Computed values

We ran DFT (PBEsol) on NiPdP [P-62m] (on the lattice of PdNiAs) and found that its lowest zone-center optical phonon frequency (negative if imaginary) is 54.27 cm^-1.

We ran SevenNet-0 (machine-learned potential) on SnCaBaSb<sub>2</sub> [Cmc2<sub>1</sub>] (on the lattice of BaCaZnSb2) and found that its lowest zone-center optical phonon frequency (negative if imaginary) is 32.16 cm^-1.

When h-BN [P63/mmc] (+2.4% biaxial strain in the (0001) plane) is calculated with HSE06+BSE, the binding energy E<sub>b</sub> of the lowest-energy direct exciton is 0.777 eV, the excitation energy of the lowest-lying bright excitonic state is 5.047 eV and the n<sub>BSE</sub>(589 nm) is 2.202. In the lab, unstrained BN (hexagonal (graphite-like), P63/mmc) shows a refractive index of 1.8 (300 K, infrared). In the lab, unstrained BN (hexagonal, P63/mmc) shows an exciton binding energy of 150 meV, or 0.15 eV (approximate).

We ran vdW-DF3-opt1 on RuNiBaGe<sub>2</sub> [F222] and found that its N(E) within ~0.4 eV of E<sub>F</sub> is 0.395 states/eV per atom.